| formula | symmetry | system | theory | remark | result |
|---|---|---|---|---|---|
| B-Nb2O5 | C2/c, no. 15 | Ce_Nb center | r2SCAN meta-GGA | - | distance from the Ce atom to its nearest neighbour, O (charge +3) 2.14 Å; displacement of the Ce atom from the lattice site (charge +3) 0.12 Å; distance from the Ce atom to its nearest neighbour, O (charge +2) 2.11 Å; displacement of the Ce atom from the lattice site (charge +2) 0.17 Å; distance from the Ce atom to its nearest neighbour, O (charge -1) 2.05 Å; displacement of the Ce atom from the lattice site (charge -1) 0.10 Å |
| clean (0001) surface of β-Si3N4 | - | O atom (bonded to C, and to Si of the surface; one of 3 alike) of intact adsorbed W(CO)6, 0.67 nm⁻² coverage | PBEsol ΔSCF on r²SCAN+rVV10 geometries | its lab check passed, but had no case like this; the surface is metastable, as it has a lower form | core-level O 1s binding energy (from the vacuum level of the adsorbate-free surface, calibrated to one measured line) 537.22 eV |
| hydroxylated wurtzite ZnO(0001), with 5.6 bridging OH per nm² | - | C atom (bonded to 3 H and C; C-C 1.53 Å) of intact adsorbed acetylacetone (enol), coverage 0.92 per nm² | r²SCAN+rVV10 | the slab has an unscreened polarization field; at best metastable, as a reacted form is lower; a bond of the surface opens | bond length C-H 1.09 Å; height above the adsorbate-free surface's top heavy atom 2.7 Å |
| SiH4* → SiH3* + H* on CoSi(100) (Co/Si-terminated) with 1.3 nm⁻² of preadsorbed N,N'-diisopropylacetamidinate | - | 1.56 nm² cell, iPr-amd: N,N'-diisopropylacetamidinate | RPBE//rev-vdW-DF2 | the saddle has no imaginary mode on a rigid slab; the saddle is mainly another motion than the bond's breaking; the clean surface's value is doubtful; the clean surface's cell may differ in width | energy of the transition state less that on the clean surface, both relative to the gas 0.16 eV |
| interstitial H near the interface of orthorhombic Hf0.5Zr0.5O2(100) on amorphous Al2O3 | - | 3.5 Å into the amorphous Al2O3 from interface 1, bonded to 1 O at charge +1, bonded to 2 Al at charge -1 | r2SCAN meta-GGA | one site in one model; a metastable level in HSE06; the same calculation in HSE06 missed its lab check | transition level above valence band of orthorhombic Hf0.5Zr0.5O2 (0/-1) 1.83 eV |
| conversion of adsorbed CH3CH2I to adsorbed CH3CHI plus adsorbed hydrogen on Ru(0001) covered beforehand by 1.3 DMPD per nm² | - | 1.59 nm² cell, dmpd: 2,4-dimethylpentadienyl | harmonic transition-state theory on rev-vdW-DF2 | this method missed its lab check on clean surfaces' barriers; only an estimate, as no saddle converged; further bonds break past the saddle | log10 of the forward rate constant in s⁻¹ (200 °C) 4.2; log10 of the forward rate constant in s⁻¹ (300 °C) 5.7; log10 of the forward rate constant in s⁻¹ (400 °C) 6.8; log10 of the backward rate constant in s⁻¹ (300 °C, per site at unit coverages) 5.3 |
| orthorhombic HfO2 | Pca2_1, no. 29 | O_i–Si_Hf, charge -2, at a 3-fold site of O, C1 symmetry, local vibrational mode: the 3rd highest of 3 found about its light atoms | r2SCAN meta-GGA | its lab check passed, but had no case like this; may lie within the host's longitudinal optical band | isotope shift of the harmonic wavenumber (³⁰Si in place of ²⁸Si at the defect's Si) -5.9 cm-1; isotope shift of the harmonic wavenumber (¹⁸O in place of ¹⁶O at the defect's O) -3.6 cm-1 |
| HfO2/SiO2/(001) Si heterostructure | - | O atom (bonded to 4 Hf at 2.22 to 2.34 Å; 4.6 Å from the defect's centre; 3.3 Å into the amorphous HfO2 from the SiO2/HfO2 interface nearest the channel's upper face) at an O vacancy (charge +2; 2.7 Å into the amorphous HfO2 from the SiO2/HfO2 interface nearest the channel's upper face) in a stack | HSE06 hybrid DFT | one small model of the interface | intrinsic-atomic-orbital (IAO) charge of O (ground state) -0.81 e |
| gas-phase protolysis Cu(hfac)(cod) + CH3OH → Cu(CH3O)(cod) + Hhfac | - | Hhfac: hexafluoroacetylacetone (enol), cod: 1,5-cyclooctadiene, hfac: hexafluoroacetylacetonate | PW6B95-D3(BJ)//ωB97X-D3(BJ) | the same calculation in ωB97M-V missed its lab check on transition metals' reaction enthalpies | reaction enthalpy at 298 K 147.6 kJ/mol |
| Si-Br cleavage in Si(SiH3)3-Br by F⁻ (halogen-etched Si cluster model, aqueous) | - | 1 further explicit water, etchant at 1 mol/L, associative path | r²SCAN-D4/SMD//B3LYP-D4 | this method missed its lab check; no saddle was found, so a constrained structure stands in for it; in ωB97M-V/SMD it lies below a neighboring minimum, so is no barrier from that side; with so few waters the separated reactants lie too high, so the etchant seems too reactive | Gibbs energy of the first transition state relative to the separated reactants (Si-F forms, 25 °C) 17.0 kJ/mol |
| amorphous HfF4 | - | ligand transfer F* + AlH(CH3)2 → H* + AlF(CH3)2, which hands H to a top Hf atom (originally bonded to 6 F), 1.39 nm² cell | r²SCAN+rVV10 | one site of one small amorphous model | H-Hf distance at the transition state (a bond that the reaction forms) 1.87 Å; Al-F distance at the transition state (a bond that the reaction forms) 2.28 Å; Al-H distance at the transition state (a bond that the reaction breaks) 2.07 Å; F-Hf distance at the transition state (a bond that the reaction breaks) 1.96 Å; lower bound on the transition state's imaginary frequency 166 cm-1 |
| Zr on Al's site near the interface of amorphous ZrO2 on amorphous Al2O3 | - | 5.0 Å into the amorphous Al2O3 from interface 1, at a site bonded to 5 O | HSE06 hybrid DFT | one site in one model | net spin moment (charge state +1) 0.00 μB; length of the Zr atom's shortest bond, to O (charge state +1) 1.911 Å; intrinsic atomic orbital (IAO) charge of the Zr atom (charge state +1) 1.73 e |
| a-Ga-Zn-O (cation ratio Ga:Zn = 1:2) | - | Zn atom (bonded to 4 O; 2.42 Å from the defect) at an O vacancy holding two H (charge +2; as one H on metal and a hydroxyl; the missing O was bonded to 1 Ga and 3 Zn; nearest metals Zn at 1.7 Å, Zn at 2.0 Å, Zn at 2.9 Å, Ga at 3.0 Å and Zn at 3.1 Å) | r2SCAN meta-GGA | such values missed their lab check; a learned potential made the glass; includes a lasting rearrangement of the glass | quadrupole coupling C_Q of ⁶⁷Zn 39.2 MHz; field-gradient asymmetry η 0.29 |
| corundum (Al2O3) | - | Cr_Al center, charge state +2, total spin 1/2, approximate point group C1 | HSE06 hybrid DFT | - | net spin on all the Al atoms 0.02 electrons; net spin on all the Cr atoms 1.15 electrons; net spin on all the O atoms -0.17 electrons |
| near-interface Si vacancy, SiO2 on the polar faces of 4H SiC, model no. 3 | - | site bonded to 3 C + 1 O, 0.6 Å into 4H-SiC from interface 1 on its Si face (0001) against SiO2 | HISS | one site in one model; the defect moves or rebonds away from this site; includes a wider rearrangement of the stack; its rebonding leaves an atom further out short of a bond; a broken-symmetry spin state; the same calculation in HSE06 missed its lab check | transition level above valence band of 4H-SiC (+2/+1) 1.34 eV; transition level above valence band of 4H-SiC (+1/0) 2.29 eV |
| single Bi atom adsorbed on Zr(0001) | - | - | DFT (PBEsol) | - | distance to the nearest Zr atom (at its lowest site) 2.94 Å; height above the clean surface's outermost atom (at its lowest site) 2.12 Å; magnitude of its Hirshfeld spin moment (at its lowest site) 0.00 μB |
| amorphous In-Ga-Zn oxide (In:Ga:Zn = 1:3:2) | - | O atom (bonded to 1 In, 1 Ga and 1 Zn; 3.07 Å from the defect) at an O vacancy holding one H (charge +1; as H on metal; the missing O was bonded to 2 In and 1 Ga; nearest metals In at 1.9 Å, In at 2.1 Å, Ga at 2.8 Å, Zn at 3.3 Å and Ga at 3.4 Å) | HSE06 on r²SCAN geometries | such values missed their lab check; a learned potential made the glass | quadrupole coupling C_Q of ¹⁷O -4.26 MHz |
| Au/Ir(111) (single adatom, 1.5% biaxial tensile strain) | - | - | DFT (PBEsol) | not checked against measurements | hopping diffusion barrier in the easiest direction 0.185 eV |
| interstitial F at the metastable form of the coincidence interface of RuAl(110) with O-terminated α-quartz SiO2(0001) | - | one impurity atom per 1.26 nm², near-coincidence match of 10:6 surface cells, in-plane rotation 0°, misfit accommodated by straining SiO2 1.1% and -1% | DFT (PBEsol) | the same calculation in r2SCAN missed its lab check; an idealized interface, with no sites tried inside the SiO2; the partner has distorted; the clean interface may be only metastable; the interface was relaxed in a higher electronic state; the fracture surfaces are metastable; the conductor would break within itself first; the bare oxygen-rich face may have a lower form | Rice-Wang change in the work of separation per solute atom (negative if embrittling) (solute on the RuAl fracture surface) -0.88 eV |
| Co at the Rh(111)/Ti(0001) coincidence interface | - | area per solute 1.00 nm², surface cell ratio 16:13, relative rotation 13.9°, residual Ti strain 1.6% / 1.6% | DFT (PBEsol) | the same calculation in r2SCAN missed its lab check; an idealized interface, with no sites tried inside the Ti; a lower structure may exist; the conductor would break within itself first | Rice-Wang change in the work of separation per solute atom (negative if embrittling) (solute on the Ti fracture surface) -0.52 eV |
| α-cristobalite SiO2(101) with 4.9 single silanols per nm² | - | band of the Ru-C stretch of CH2 bonded to C and Ru (mixed with the skeletal bend at C bonded to three C and Ru; 2 modes per cell) at the reacting site after the step O-H* + Ru(EtCp)(dmpd) → O-Ru(dmpd)* + EtCpH (dmpd = 2,4-dimethylpentadienyl), 1.6 nm² cell | DFT (PBEsol) | such values missed their lab check in r2SCAN+rVV10; the product may have lower forms | harmonic wavenumber (intensity-weighted mean) 488 cm-1 |
| pristine W(110) | - | surface W atom (bonded to 10 W, and to 2 C of the adsorbate; 0.2 Å above the adsorbate-free surface's top heavy atom) beside intact adsorbed HfCp(NMe2)3, 0.88 nm⁻² coverage | r²SCAN on r²SCAN+rVV10 geometries | partly dissociated, with a bond stretched by over 18% | Bader charge of W (ground state) 0.23 e; Bader charge of W (with the core hole, counting its charge) -0.33 e |
| tetragonal SnO2 (P42/mnm) with 3.12% of the O atoms replaced by I (1.7×10²¹ cm⁻³) | - | neutral dopants in periodic images, cell of undoped host at r2SCAN, Cs, no SOC | r2SCAN meta-GGA | not checked against measurements; the host is distorted throughout the cell; another form is close in energy, and other methods may prefer it | shift of the valence band edge on doping (aligned at the host's cores) -0.225 eV; spectral weight kept by the valence band edge 65 %; share of the valence band edge on I 4.9 %; shift of the conduction band edge on doping (aligned at the host's cores) 0.043 eV; spectral weight kept by the conduction band edge 92 %; share of the conduction band edge on I 3.5 % |
| Hf0.5Zr0.5O2:(Ca,W) in the polar Pca2₁ phase, on 3.12% and 3.12% of cation sites respectively | - | at zero stress, single quasirandom Hf15Zr15CaWO64 supercell without domain walls, tensor axes: 1 long axis, 3 along P (P = 0 in fluorite) | r²SCAN+rVV10 | not checked against measurements | elastic constant C44 90 GPa; elastic constant C55 89 GPa; elastic constant C66 128 GPa |
| a-In-Zn-O (cation ratio In:Zn = 2:1) | - | O atom (bonded to 2 In and 2 Zn; 3.82 Å from the defect) at interstitial H (charge +1; as a hydroxyl; nearest metals Zn at 2.4 Å, Zn at 2.5 Å, Zn at 2.5 Å, In at 2.8 Å and Zn at 2.9 Å) | r2SCAN meta-GGA | such values missed their lab check; a learned potential made the glass | quadrupole coupling C_Q of ¹⁷O 1.23 MHz; field-gradient asymmetry η 0.89 |
| clean Mo(211) surface after uptake of 16.5 Br atoms/nm² | - | removal of one surface atom as MoBr4(g), surface area of 0.97 nm² per cell | rev-vdW-DF2//r²SCAN+rVV10 | not checked against measurements; a rebuilt layer, which a real surface needn't reach; an upper bound; r2SCAN+rVV10's magnetism here may be an artefact | removal energy (at the easiest site found, with any ligands taken from the surface) 1.84 eV |
| W on the Ni site at the (101) twin boundary in MnP-type NiSi | - | 0.99 solutes per nm² of boundary | r2SCAN meta-GGA | a lower structure may exist | shortest W-Si distance 2.48 Å; shortest W-Ni distance 2.61 Å; Bader charge of the W solute 0.27 e; expansion normal to the boundary, relative to the clean one -0.01 Å |
| amorphous InGa3Zn2O8 capped with amorphous Al2O3 | - | O atom (bonded to 2 Al at 1.78 to 1.89 Å and 1 Ga at 1.90 Å; 1.4 Å into the amorphous Al2O3 from the interface) in a stack | HSE06 ΔSCF | atoms' shifts narrowly missed their lab check; one small model of the interface | core-level O 1s binding-energy shift (relative to the mean line inside the amorphous Al2O3) 0.45 eV |
| H-passivated Si(111) | - | reaction GeCl2(g) + H* → GeHCl2* (insertion in a surface bond) at a surface Si atom, A = 1.15 nm² per surface cell | transition-state theory on HSE06-D3(BJ)//r²SCAN+rVV10 | not checked against measurements | log10 of the rate constant of crossing the barrier in s⁻¹ (from the adsorbed state, 800 °C) 7.0; log10 of the rate constant of crossing the barrier in s⁻¹ (from the adsorbed state, 1000 °C) 7.8 |
| ferroelectric Pca2_1 Hf0.5Zr0.5O2(001) film sandwiched between W(110) electrodes under short-circuit conditions | - | t = 8 cation layers, cation-ordered, W (bcc) strained to lattice-match the film, abrupt monodomain model, P = 0 for cubic fluorite, upper interface with Sc on every outermost cation site and 1/2 V_O per site, P up (toward the upper interface) | r²SCAN+rVV10 | the same calculation in HSE06 missed its lab check; the film became distorted at an interface | electron barrier (interface that the polarization points away from) 1.40 eV; electron barrier (interface that the polarization points toward) 0.79 eV; hole barrier (interface that the polarization points away from) 3.20 eV; hole barrier (interface that the polarization points toward) 3.81 eV |
| Al$_{6}$Re | Cmcm | Cl substituting for Al in an off-center position, Wyckoff position 8e (Al) | DFT (PBEsol) | not checked against measurements; a lower pair with a displaced host atom isn't counted | formation energy relative to that of Cl's most stable site (extreme Al-rich limit, where a native defect costs no energy) 1.61 eV; formation energy relative to that of Cl's most stable site (extreme Re-rich limit, where a native defect costs no energy) 0.48 eV; formation energy relative to that of Cl's most stable site (chemical potentials midway between their two extremes) 0.69 eV |
| amorphous In-Zn oxide (In:Zn = 1:5) | - | Zn atom (bonded to 3 O and 1 H; to 4 O without the defect; 1.73 Å from the defect) at an O vacancy holding one H (charge +1; as H on metal; the missing O was bonded to 4 Zn; nearest metals Zn at 1.9 Å, Zn at 2.0 Å, Zn at 2.1 Å, Zn at 2.1 Å and Zn at 3.5 Å) | HSE06 on r²SCAN geometries | such values missed their lab check; a learned potential made the glass | quadrupole coupling C_Q of ⁶⁷Zn -10.6 MHz |